DFT results

Crystal, Space group, System, Method, Result, measured
MoZn2Ga, P4/mmm, -, HSE12s+SOC, density of states within about 0.2 eV of the Fermi level 0.484 states/eV per atom; mean Fermi velocity 4.531 10⁵ m/s, -
MgAlB4, P6/mmm, -, TM, density of states within about 0.2 eV of the Fermi level 0.114 states/eV per atom, -
Mg4RhAu, P4/mmm, -, r2SCAN, "density of states within about 0.2 eV of the Fermi level 0.256 states/eV per atom; Drude plasma energy (mean over directions) 5.554 eV; Drude plasma energy (in the basal plane) 5.666 eV; Drude plasma energy (along c) 5.322 eV; resistivity times mean free path, ρλ (mean over directions) 15.62 10⁻¹⁶ Ω m²; resistivity times mean free path, ρλ (in the basal plane) 14.95 10⁻¹⁶ Ω m²", -
FeRhCoSi, F-43m, -, r2SCAN+SOC, "density of states within about 0.2 eV of the Fermi level 0.658 states/eV per atom; largest spin moment on one atom 3.214 μB; largest orbital moment on one atom, in size 0.058 μB", -
Au, Fm-3m, "uniaxial strain ∥ [110]: +3%, transverse dimensions constant", r2SCAN, "density of states within about 0.2 eV of the Fermi level 0.275 states/eV per atom; mean Fermi velocity 14.14 10⁵ m/s; Drude plasma energy (mean over directions) 9.012 eV; resistivity times mean free path, ρλ (mean over directions) 8.700 10⁻¹⁶ Ω m²; uniaxial stress, positive in tension 4.888 GPa", unstrained Au (Fm-3m): plasma energy = 8.89 eV (Drude fit to optical data)
Ti2RuZn, P4/mmm, -, vdW-DF3-opt1, density of states within about 0.2 eV of the Fermi level 0.456 states/eV per atom; mean Fermi velocity 3.040 10⁵ m/s, -
CoCuPd8, Cmmm, -, r2SCAN, density of states within about 0.2 eV of the Fermi level 1.076 states/eV per atom; spin polarisation near the Fermi level -58.14 %; largest spin moment on one atom 2.384 μB, -
Hf3Bi, Pm-3n, in the Nb3Bi lattice, LDA, density of states within about 0.2 eV of the Fermi level 1.086 states/eV per atom, -
WMoRuPt, Pmmm, -, LDA, density of states within about 0.2 eV of the Fermi level 0.586 states/eV per atom; mean Fermi velocity 5.691 10⁵ m/s, -
SrCa2LaRu, P4/mmm, -, LDA, density of states within about 0.2 eV of the Fermi level 0.817 states/eV per atom, -
ScRhAu2, P4/mmm, +1.5% axial strain in the [110] direction, HSE06, "density of states within about 0.2 eV of the Fermi level 0.117 states/eV per atom; energy relative to the unstrained cell 1.092 meV/atom; uniaxial stress, positive in tension 1.317 GPa", -
V2AlC MAX phase, -, (11-20) plane strained biaxially by -1.5%, HSE06, "density of states within about 0.2 eV of the Fermi level 0.408 states/eV per atom; energy relative to the unstrained cell 6.761 meV/atom; mean in-plane stress, positive in tension -5.727 GPa", -